Simulation summary

[r²SCAN] S₂SiY₃ in #164: intraband plasma frequency = 3.89 eV, RMS Fermi velocity = 6.65 ×10⁵ m/s, electrical resistivity times electron MFP = 22.0 ×10⁻¹⁶ Ω m², smallest principal plasma frequency = 3.65 eV, max. plasma freq. = 4.00 eV, best-axis ρλ = 20.9 ×10⁻¹⁶ Ω m²
[r²SCAN] Sc4S3 in Cmmm: real dielectric function ε_1(633 nm) = -6.9, Im(ε) at 633 nm = 13